We ran r2SCAN on SrScZn2Ga2 in P-3m1 and found that its density of states within about 0.2 eV of the Fermi level is 0.369 states/eV per atom, its shear modulus (Hill average) is 45.88 GPa, its Young's modulus (Hill average) is 110.3 GPa, its elastic constant C11 is 157.6 GPa, its elastic constant C12 is 32.50 GPa and its elastic constant C13 is 26.44 GPa.

We ran LDA on trigonal GeHgS in P3m1 (remark: doubtful: it relaxed to a cell whose proportions differ from the given one's by over 8%) and found that its density of states within about 0.2 eV of the Fermi level is 0.241 states/eV per atom and its mean Fermi velocity is 7.997 10⁵ m/s.

When tetragonal AsBa₄Sb in P4/mmm (on the lattice of Sr4SbAs) is calculated with OFR2, the density of states within about 0.2 eV of the Fermi level is 0.618 states/eV per atom.

We ran optB88-vdW on hexagonal CTaTi₂ in P6₃/mmc (on the lattice of TaMo2C) and found that its density of states within about 0.2 eV of the Fermi level is 0.904 states/eV per atom.

When hexagonal Mg₂NiSi in P6₃/mmc is calculated with HISS, the density of states within about 0.2 eV of the Fermi level is 0.263 states/eV per atom.

When monoclinic BIn₃N₂P₂ in Pm is calculated with optB86b-vdW, the density of states within about 0.2 eV of the Fermi level is 0.075 states/eV per atom.

We ran WC on rhombohedral Co₃CuTa₂ in R3̄m and found that its density of states within about 0.2 eV of the Fermi level is 1.058 states/eV per atom.

When MgPtPd2 in P4/mmm (+2% biaxial strain in the (001) plane) is calculated with PBEsol, the density of states within about 0.2 eV of the Fermi level is 0.970 states/eV per atom, the mean Fermi velocity is 3.674 10⁵ m/s, the energy relative to the unstrained cell is 4.077 meV/atom and the mean in-plane stress, positive in tension is 2.243 GPa.

We ran vdW-DF-cx on rock-salt CdSe (+2.4% biaxial strain in the (110) plane) and found that its density of states within about 0.2 eV of the Fermi level is 0.236 states/eV per atom, its mean Fermi velocity is 3.913 10⁵ m/s, its energy relative to the unstrained cell is 8.477 meV/atom and its mean in-plane stress, positive in tension is 2.478 GPa.

We ran HSE06 on cubic AgNi₇ in Fm3̄m (remark: doubtful: the cells may be in different spin or electronic states, so their differences needn't come from the stated change) and found that its density of states within about 0.2 eV of the Fermi level is 0.198 states/eV per atom, its spin polarisation near the Fermi level is 21.24 % and its largest spin moment on one atom is 1.202 μB.

We ran LDA on tetragonal HfNTa₂ in P4/nmm and found that its density of states within about 0.2 eV of the Fermi level is 0.665 states/eV per atom.

When tetragonal PbV₂ in I4/mmm (on the lattice of Ta2Pb) is calculated with PBEsol, the density of states within about 0.2 eV of the Fermi level is 0.874 states/eV per atom and the mean Fermi velocity is 2.707 10⁵ m/s.